DFT results

Al6 Cs4 O11 [C2/m] by r2SCAN meta-GGA => cell volume per atom 16.2 Å³/atom